Calculated properties

Crystal, Space group, System, measured, Method, Result
tetragonal BaAl2Si3S10, #124, -, -, HSE06, theoretical band gap 4.0 eV
hexagonal Ba7I2F12, #174, -, -, r²SCAN, hole self-trapping energy 0.62 eV; depth of the self-trapped hole's level 1.72 eV; hole hopping barrier 0.07 eV
hexagonal La5CSb3, #193, -, -, r²SCAN, volume 30 Å³ per atom
cubic Ti3O4, #221, -, -, r²SCAN+rVV10, volume 10 Å³ per atom
hexagonal Zr2GaN, #194, -, -, r²SCAN+rVV10, formation energy -1.3 eV per atom
rhombohedral Ba3Sb2O8, #166, -, -, r²SCAN, formation energy -2.3 eV per atom
rocksalt lead telluride, -, -, "shear modulus 21.1 GPa (300 K, from measured sound speeds, ultrasonic pulse-echo), Young's modulus 58 GPa", r²SCAN+rVV10, shear modulus 28 GPa; Young's modulus 69 GPa
MgSnI4, Imma, -, -, r²SCAN, shear modulus 7 GPa; Young's modulus 18 GPa
Ca4GeSi, Pmc21, -, -, r²SCAN, formation energy -0.6 eV per atom
tetragonal Ba2FeCu3As4, #132, -, -, r²SCAN, surface energy of the lowest termination of the easiest face 0.58 J/m²; work function of the lowest termination of the easiest face 2.52 eV
tetragonal CuMg2AlTe4, #82, nickel incorporated on the copper sublattice, -, "the study of a defect (r²SCAN+rVV10, along one configuration coordinate)", room-temperature width of the acceptor's emission band 0.22 eV; defect's Huang-Rhys factor 5.4
orthorhombic CsAlTiO4, #33, hydrogen in an interstitial position, -, the study of a defect in HSE06 (with r²SCAN's lattice and size correction), "defect's donor level by HSE06, below the conduction-band bottom 1.80 eV; defect's acceptor level by HSE06, above the valence-band top 4.50 eV; defect's deepest level by HSE06, from the nearer band edge 1.80 eV; formation energy of interstitial H⁺ at the valence-band top, from H2 gas, by HSE06 -2.42 eV"
orthorhombic Y3Ge4, #63, -, -, r²SCAN, volume 22 Å³ per atom
tetragonal HgIn2SnSe2S4, #141, (112)-oriented surface, -, r²SCAN+rVV10, surface energy 0.4 J/m²
hexagonal CsCo3S4, #191, -, -, r²SCAN, density 3.86 g/cm³; energy above competing phases 67 meV/atom; cohesive energy 3.99 eV/atom
V3(PO4)2, P21/c, -, -, r²SCAN+U, bulk modulus 93 GPa
Zr6N5, C2/m, (131) surface, -, r²SCAN, work function 2.6 eV
Ca2Pt8P, Amm2, -, -, r²SCAN, density 14.02 g/cm³; energy above competing phases -28 meV/atom; cohesive energy 5.61 eV/atom; states at Fermi level 0.39 per eV per atom
Mg5Nb4O15, P1, -, -, r²SCAN, density 4.62 g/cm³; energy above competing phases 50 meV/atom; cohesive energy 6.15 eV/atom
rhombohedral Ca3Ta4O12F2, #166, -, -, r²SCAN, electronic permittivity by r2SCAN 4.14
HgSc2Hf2N3, P63/mmc, neutral N vacancy, -, LDA, change of the net moment by a vacancy 0.00 μB
tetragonal dicobalt boride, #140, (211)-oriented surface, -, r²SCAN, surface energy 2.6 J/m²
N2S4O2, P-1, -, -, r²SCAN+rVV10, formation energy -0.1 eV per atom
orthorhombic Ta2SiB3, #63, -, -, r²SCAN, bulk modulus 275 GPa
trigonal WAlGe, #153, (11-20)-oriented surface, -, r²SCAN, surface energy 2.1 J/m²
tetragonal CoNiSi4, #123, "(001)-oriented surface, slab: large", -, "BEEF-vdW, on RPBE's structures", adsorption energy of N by BEEF-vdW -0.31 eV
tetragonal Mo3HSF23, #107, -, -, optB86b-vdW, volume 18 Å³ per atom
rhombohedral Sr2YN2, #166, -, -, r²SCAN+rVV10, density 4.36 g/cm³; energy above competing phases 62 meV/atom; cohesive energy 4.75 eV/atom; states at Fermi level 0.15 per eV per atom
orthorhombic magnesium orthovanadate, #64, -, -, HSEsol, volume 11 Å³ per atom
monoclinic Hf6PtC4Cl3, #12, -, -, r²SCAN, shear modulus 41 GPa; Young's modulus 106 GPa
tetragonal Ti2SnO6, #136, oxygen vacancy defect, -, "r²SCAN, against HSE06's band edges", "O vacancy's donor level below the conduction-band bottom 0.78 eV; defect's deepest level, from the nearer band edge 0.78 eV"
bronze-phase titanium dioxide, -, -, "TiO2 (anatase, I41/amd): smallest direct gap 3.5 eV", r²SCAN+rVV10, theoretical least direct gap 3.41 eV